First-principles data

According to PBEsol, Ba4F4BrClI2 (I4mm) has a static dielectric constant of 9.4.
At the PBEsol level, InAlO3 (R32) shows a static dielectric constant of 13.1.
According to PBEsol, YSiGeTaO8 (I-4) has a static dielectric constant of 19.5.
At the PBEsol level, AlInGa4P4As2 (Cm) (remark: doubtful) shows a static dielectric constant of 13.4.
At the PBE level, ordered Cs0.5K0.5Br (R-3m) shows a static dielectric constant of 6.0.
At the PBEsol level, ordered Sn0.25Ge0.75O2 (C2/m) (remark: doubtful) shows a static dielectric constant of 14.5.
At the r2SCAN level, AlBP2 (P-4m2) (remark: doubtful) shows a static dielectric constant of 10.1.
At the PBEsol level, YInScAlO6 (R3) shows a static dielectric constant of 16.3.
According to PBEsol, LiAlO2 (lithium aluminium oxide) (P4_12_12) has a static dielectric constant of 6.1.
At the PBE level, GaAl2N3 (Cm) shows a static dielectric constant of 9.4.
At the PBE level, B2 caesium bromide shows a static dielectric constant of 9.5. Experimentally, it has a static permittivity of 6.51 (298 K, at 2 MHz).
According to PBEsol, Sc2AlGa3As6 (P31m) (remark: doubtful) has a static dielectric constant of 15.2.
According to PBE, Al6AsP5 (P31m) has a static dielectric constant of 10.7.
According to PBEsol, Ga2Te5 (digallium pentatelluride) (I4/m) (remark: doubtful) has a static dielectric constant of 25.5.
At the r2SCAN level, NaLi2C3 (Imm2) shows a static dielectric constant of 7.1.
At the PBEsol level, BeCd2Te3 (Imm2) (remark: doubtful) shows a static dielectric constant of 11.1.